Simulation summary

compound	symmetry	system	lab value	theory	remark	result
Sn2GeSb6S3Te9	Cm	-	-	rVV10	-	volumetric mass density 5.708 g cm⁻³; ⟨dNN⟩ 2.965 angstrom; lattice parameter along the a axis 7.432 angstrom; lattice parameter b 12.89 angstrom; cell parameter along the c axis 14.11 angstrom; angle β between the conventional lattice vectors a and c 100.3 °
Sn3PbSe4	Pm-3m	-	-	DFT-LDA	-	volume per atom 25.9 Å^3/atom
β-CoAl	-	neutral Co vacancy (VCo), 32-atom cell, Al-rich growth conditions	-	revTPSS	doubtful: it includes the strain energy of another functional's geometry	E_f 0.37 eV
CaAl2Si2	P-3m1	(11-20) surface, 8.3 Å film	-	PBE+D4	doubtful: it includes the strain energy of another functional's geometry	surface energy per unit area 1.06 J/m^2
MnCoSn2O6	R3	-	-	GGA-PBE	not the ground state; doubtful	mean density of states in a window of roughly ±0.4 eV centred on EF 0.337 states/eV per atom; spin polarisation of the electronic states near the Fermi level -12.24 %
BaAlSi	P-6m2	Ca replacing Ba (CaBa), 1 out of 8	-	PET-MAD-S 1.6 (machine-learned potential)	-	substitution energy 0.36 eV
cotunnite (PbCl2)	Pnma	-	formation enthalpy -359.4 kJ/mol (C23, 298.15 K)	DFT-LDA	doubtful: it includes the strain energy of another functional's geometry	formation energy from the elements -1.32 eV/atom
SnGe4SeTe4(11-20) slab	R3m	slab thickness = 8.4 Å	-	HSE	-	computed band gap Eg 0.97 eV
TiAl3	Cmmm	neutral Ti vacancy, 36-atom cell, Ti-rich	-	r²SCAN	-	E_f 1.78 eV
InAl5As6	Cm	-	-	TPSS	-	computed largest eigenvalue gap in the neighborhood of the Fermi level 1.644 eV; computed energy gap between occupied and unoccupied states 1.644 eV
β-Co(111) slab	-	slab thickness = 14.0 Å	Co (Fm-3m): mean surface energy 2.282 J/m² (high temperature, near melting point)	WC	doubtful: it includes the strain energy of another functional's geometry	surface energy per unit area 2.42 J/m^2
InGaSSe	P3m1	atomically thin sheet, 2-layer-thick film	-	PBE+D3(BJ)	-	⟨dNN⟩ 2.509 angstrom; thickness between the outermost atoms 13.15 angstrom; average layer-to-layer distance 8.005 angstrom